Calculations on TiV2NbO8 [Pm] (+4.5% shear strain between [010] and [100]) with PBE yield a density of states within about 0.4 eV of the Fermi level of 0.307 states/eV per atom, a spin polarisation near the Fermi level of 60.25 %, a largest spin moment on one atom of 1.297 μB, an energy relative to the unstrained cell of 2.256 meV/atom and a shear stress of 0.985 GPa.